DFT results

Compound	Space group	System	Functional	Remark	Result
bare Cu(111)	-	ordered monolayer of the amine C6H7N (R-NH2 → RNH2*, R = phenyl), 3.64 molecules per nm², 1 per cell	optB88-vdW on rev-vdW-DF2 geometries	this kind of calculation missed its lab check; such changes were mostly too negative; noisy by about 0.05 eV	work function shift relative to the uncoated surface -1.72 eV
one added water molecule (whole or as two hydroxyls) in amorphous InGaZnO4 (cooled at 3 K/ps)	-	charge 0, as a whole molecule, with O bonded to Zn at 2.08 Å	DFT (r2SCAN)	a learned potential made the glass	maximum harmonic wavenumber ν̃_max of the defect atoms, host held fixed 3232 cm^-1; AIM charge q(O) of that atom -1.28 e
free pair of neutral potassium and barium atoms	-	lowest electronic state found, head-on collision, vs. center-of-mass energy	scalar-relativistic r²SCAN	not checked against measurements	r_min at 1000 eV 0.606 Å; r_min at 3000 eV 0.4155 Å
near-interface N vacancy in Al2O3/Al0.25Ga0.75N(0001)	-	1.5 Å into Al0.25Ga0.75N from interface 1, Ga face (0001) of Al0.25Ga0.75N against Al2O3, site bonded to 1 Al + 3 Ga	hybrid DFT (HSE06)	one site in one model; the defect moves or rebonds away from this site	total spin magnetization in charge state +1 0.00 μ_B; d_min(Al-Ga) across the vacancy, q = +1 3.24 Å
amorphous SiO2 surface bearing 4.1 OH groups per nm²	-	reaction [C4H7O2]* + Ru(EtCp)2 → EtCp* + [C4H7O2]Ru(EtCp) (Ru(EtCp)2 = bis(ethylcyclopentadienyl)ruthenium) at a full inhibitor layer of butanoic acid (bound by nPrCOOH + OH* → C4H7O2* + H2O; 3.4 per nm²), surface cell area 1.45 nm²	rev-vdW-DF2//r²SCAN+rVV10	not checked against measurements; a higher saddle may lie on the way; from a constrained structure, not a true saddle; one patch of a glass that a learned potential made; the slab has a lower form	transition-state level, with the zero of energy at the separated reactants 3.17 eV; activation barrier relative to the adsorbed state 3.97 eV
slab of Si(111) whose top-layer atoms are each capped with one H	-	etch step (*Si)SiH2Cl + HCl(g) → *SiH + SiH2Cl2(g) (HCl breaking the last Si-Si back bond), cell area 1.15 nm²	HSE06-D3(BJ)//r²SCAN+rVV10 with a CCSD(T) cluster correction	r2SCAN+rVV10 missed its lab check on barriers	Ea (from the adsorbed state) 1.77 eV; transition-state energy minus the sum of the isolated reactant energies 1.57 eV; activation energy of the reverse reaction starting from the adsorbed products 2.39 eV
amorphous In-Ga-Zn oxide (In:Ga:Zn = 4:1:1)	-	nearest metal to an H on metal at an O vacancy holding one H (charge +1)	HSE06 on r²SCAN geometries	such values missed their lab check, which had only other elements; a learned potential made the glass; some sites include a lasting rearrangement of the glass	average absolute ¹¹⁵In quadrupole coupling constant C_Q over 8 sites occupied by In 250 MHz; ¹¹⁵In C_Q magnitude (min. of 8 In sites) 70 MHz; ¹¹⁵In C_Q magnitude (max. of 8 In sites) 404 MHz; spread (1 s.d.) in the absolute value of the nuclear quadrupole coupling constant C_Q of ¹¹⁵In among 8 sites where the atom is indium 113 MHz; size of the quadrupole coupling C_Q of ¹¹⁵In (mean over the 5 sites where it's bonded to 4 O and 1 H) 301 MHz; size of the quadrupole coupling C_Q of ¹¹⁵In (mean over the 3 sites where it's bonded to 5 O and 1 H) 164 MHz
aqueous conversion of [Al(C2H3O2)2(H2O)4]⁺ (octahedral, singlet, ligand bound by 2 carboxyl O) to [Al(C2H3O2)2(H2O)3]⁺ (octahedral, singlet, ligand bound by 3 carboxyl O)	-	balanced by liquid water; ligand, in any protonation state: acetate	r²SCAN-D4/SMD//B3LYP-D4 with no outer waters	not checked against measurements	standard ΔG at 25 °C 12.2 kJ/mol
amorphous HfO2 surface bearing 6.7 OH groups per nm²	-	reaction O-H* + Hf(NEtMe)4 → O-Hf(NEtMe)3* + HNEtMe (Hf(NEtMe)4 = tetrakis(ethylmethylamido)hafnium) at a full inhibitor layer of acetylacetone (enol) (bound by Hacac + OH* → C5H7O2* + H2O; 3.3 per nm²), surface cell area 1.19 nm²	r²SCAN+rVV10	not checked against measurements; a surface atom is drawn up, over an unknown barrier; one patch of a glass that a learned potential made	reaction energy from the separated reactants to the adsorbed products 0.43 eV; overall energy change of reaction from isolated reactants to isolated products 0.71 eV
gaseous Si(OH)(CH3)3	-	-	ωB97X-D3(BJ)	-	permanent electric dipole moment (μ) 1.38 D
free pair of neutral chromium and cesium atoms	-	lowest state found, referenced to the free atoms	scalar-relativistic Hartree-Fock	not checked against measurements	pair potential V(r) at r = 1.3 Å 58.20 eV; pair potential V(r) at r = 1.4 Å 40.54 eV; pair potential V(r) at r = 1.5 Å 28.77 eV; pair potential V(r) at r = 1.6 Å 20.74 eV; pair potential V(r) at r = 1.8 Å 10.98 eV; pair potential V(r) at r = 2 Å 6.015 eV
CSi	P6_3mc, No. 186	Ni interstitial at the Si-core 30° basal Shockley partial dislocation, 4H polytype, Burgers vector 1/3⟨1-100⟩, line along ⟨11-20⟩, glide plane (0001), core structure: glide set, with its core atoms paired along the line, one defect per 12.3 Å of line	DFT (r2SCAN)	-	distance between nickel and its closest atom in the bulk, charge 0 1.98 Å; Lowdin charge of Ni, bulk defect in charge state 0 0.68 e; relaxation volume in the bulk, charge state 0 8.6 Å^3